Calculated properties

rhombohedral U4ZrC3 (space group R-3m) by PBEsol, Reuss's bound at 300 K -> Reuss bulk modulus at 300 K by PBEsol 234.7 GPa
orthorhombic Cs2Ba3GeCl4 (space group Immm) by PBEsol, Reuss's bound at 300 K -> Reuss bulk modulus at 300 K by PBEsol 16.9 GPa